{"compound": "Si3N4 on the polar faces of GaN", "system": "N atom (bonded to 4 Ga at 1.87 to 2.02 Å; 3.2 Å from the defect's centre; 5.9 Å into the GaN from the interface at the N face (000-1) of GaN) at an N vacancy (charge +3; 6.0 Å into the GaN from the interface at the N face (000-1) of GaN) in a stack", "method": "HSE06 ΔSCF", "remark": "atoms' shifts narrowly missed their lab check; one small model of the interface", "shift in the nitrogen 1s core-electron binding energy from its mean inside the pristine GaN [eV]": 1.42}
{"compound": "hydroxylated monoclinic ZrO2(-111), with 4.5 bridging OH per nm²", "system": "N atom (in C16H41HfN4; bonded to H, 2 C and Hf; donating an H bond to O) of reacted Hf(NEt2)4 (turned into C16H41HfN4 (with H from the slab, on O)), coverage 0.56 per nm²", "method": "HSE06 ΔSCF on r2SCAN+rVV10 geometries", "remark": "not checked against measurements; other products may be lower", "N 1s CLS referenced to N bonded to 2 C and Hf in free Hf(NEt2)4 molecule [eV]": 1.48}
{"compound": "a-Al2O3 functionalized with OH at 7.2 groups/nm²", "system": "N atom (bonded to 2 C and Hf; accepting an H bond from O; one of 4 alike) of intact adsorbed Hf(NEt2)4, coverage = 0.45/nm2", "method": "PBEsol ΔSCF on r2SCAN+rVV10 geometries", "remark": "not checked against measurements; one small patch, and a learned potential made the glass; the surface is metastable, as it has a lower form; at best metastable, as a reacted form is lower", "N 1s CLS referenced to N bonded to 2 C and Hf in free Hf(NEt2)4 molecule [eV]": -0.81}
{"compound": "2H-aluminum nitride", "system": "defect pair of B replacing Al and Ge replacing Al, charge +1, atom: N with 1 B at 1.78 Å, 1 Ge at 1.91 Å and 2 Al at 1.96 Å, 1.8 Å from the defect", "method": "PBEsol ΔSCF on r2SCAN geometries", "remark": "such values missed their lab check", "N 1s core-electron binding energy shift (ΔCEBE) relative to the pristine lattice [eV]": 1.30}
{"compound": "HfO2(001) (monoclinic, fluorinated, bridging F: 7.6 nm⁻²)", "system": "N atom (bonded to 2 H and N, and to Hf of the surface; donating an H bond to F; one of 2 alike) of intact adsorbed N2H4, coverage = 0.95/nm2", "method": "PBEsol ΔSCF on r2SCAN+rVV10 geometries", "remark": "not checked against measurements; one of several forms of this termination; the surface is metastable, as it has a lower form", "ΔE_B(N 1s) relative to N coordinated by 2 H and one N in N2H4 gas [eV]": 1.06}
{"compound": "α-cristobalite SiO2(101) with 4.9 single silanols per nm²", "system": "N atom (in a molecule with no bond to the surface; bonded to 2 H and N; accepting an H bond from O) of intact adsorbed tBuNHNH2, coverage 0.61 per nm²", "method": "HSE06 ΔSCF on r2SCAN+rVV10 geometries", "remark": "not checked against measurements", "core-level N 1s binding-energy shift (relative to N bonded to 2 H and N in gaseous tBuNHNH2) [eV]": 0.74}